{"compound": "F7 Mn2", "space_group": "P-1, #2", "method": "r2SCAN+U+rVV10", "formation energy [eV per atom]": -2.49}
{"compound": "La3Ni4Ge2", "space_group": "C2/m", "method": "r²SCAN", "formation energy [eV per atom]": -0.54}
{"compound": "Ag3In", "space_group": "I4/mmm", "method": "r²SCAN", "formation energy [eV per atom]": -0.04}
{"compound": "Nb25 S48", "space_group": "Cm, #8", "method": "r²SCAN", "formation energy [eV per atom]": -1.24}
{"compound": "UNiGa5", "space_group": "P4/mmm", "method": "r²SCAN", "formation energy [eV per atom]": -0.41}
{"compound": "Cs2 Mn1 O12 P4", "space_group": "P21/c, #14", "method": "r2SCAN+U", "formation energy [eV per atom]": -2.50}
{"compound": "K1 Pa1 S3", "space_group": "R-3, #148", "method": "r2SCAN+rVV10", "formation energy [eV per atom]": -1.78}
{"compound": "Br6 Na1 Sr2 Tl1", "space_group": "R3, #146", "method": "r2SCAN+rVV10", "formation energy [eV per atom]": -1.95}
{"compound": "Li3Nd2SmTe6", "space_group": "C2/m", "method": "r2SCAN+rVV10", "formation energy [eV per atom]": -1.53}
{"compound": "Cs3 O6 Pu1 Rb2", "space_group": "C2/m, #12", "method": "r²SCAN", "formation energy [eV per atom]": -2.05}
{"compound": "CsK2CuO2", "space_group": "I4/mmm", "method": "r²SCAN", "formation energy [eV per atom]": -1.18}
{"compound": "Hf2 Mg1 Na2 S6", "space_group": "C2/m, #12", "method": "r²SCAN", "formation energy [eV per atom]": -1.75}
{"compound": "Ca1 Cl6 Fr2 Sn1", "space_group": "Fm-3m, #225", "method": "r2SCAN+rVV10", "formation energy [eV per atom]": -2.16}
{"compound": "MnSbO4", "space_group": "Cmmm", "method": "r2SCAN+U+rVV10", "formation energy [eV per atom]": -1.83}
{"compound": "Co2 Fe5", "space_group": "I4/mmm, #139", "method": "r²SCAN", "formation energy [eV per atom]": -0.14}
{"compound": "Pm6 S14 Si2 Zn1", "space_group": "P3, #143", "method": "r²SCAN", "formation energy [eV per atom]": -1.88}